Simulation summary

Calculations on In2AlP3 (I4/mmm) (on the lattice of In2AlAs3) with r2SCAN-L yield a density of states within about 0.2 eV of the Fermi energy of 0.523 states/eV per atom.

With DFT (r2SCAN), we obtain for TiTaRu3Al3 (Pmm2) a theoretical band gap of 0.00 eV.